With r2SCAN+rVV10, we obtain for rhombohedral Al2B5N4P3 in R3m (in the Al2B5N4As3 lattice) a mean distance to the nearest neighbour of 1.749 Å and a mean distance from the P site to its first shell of neighbours of 1.948 Å.

Calculations on monoclinic HfVSe2Te2 in Cm with r2SCAN+rVV10 yield a net magnetic moment of 0.22 μB per atom.

Calculations on trigonal AsInPbCl6 in P312 with SevenNet-0 (machine-learned potential) (remark: without LO-TO splitting) yield a highest zone-center phonon frequency of 230 cm⁻¹.

Calculations on monoclinic AuAg4CuSn4 in Pm ((100) plane strained biaxially by +1%) with DFT-PBEsol yield a longest distance from Ag to its first shell of neighbours of 3.499 Å and a strain normal to the (100) plane of -1.517 %.